Simulation summary

Calculations on S substituting for Al at the metastable form of the coincidence interface of Al-terminated θ-CuAl2(001) with Ta-terminated WC-type TaN(0001) (interfacial solute density of one atom per 1.08 nm², 3:15 surface cells in coincidence at 15°, TaN side strained by 0.1% and -3.7%) with DFT-r2SCAN (remark: not checked against measurements; an idealized interface, with no sites tried inside the TaN; the clean interface may be only metastable; the fracture surfaces are metastable; the host has moments that may be an artifact; the conductor would break within itself first) yield an energy change on moving a substitutional solute atom from bulk CuAl2 to the TaN fracture surface of -4.67 eV.